{"compound": "BN", "space_group": "F-43m", "system": "Mg on B's site next to a vacancy of B, charge -1, spin 1/2, about C1 symmetry, nucleus: B with 4 N at 1.53 to 1.58 Å, 1.53 Å from the atom with the most spin", "method": "PBEsol on HSE06 geometries", "remark": "the ground state is unsure", "isotropic ¹¹B hyperfine coupling a [MHz]": -10.1, "axial ¹¹B hyperfine coupling b (A∥ = a + 2b) [MHz]": 2.30, "quadrupole coupling eQVzz/h of ¹¹B [MHz]": -0.48, "net spin on the atom (in its Voronoi cell) [electrons]": 0.003}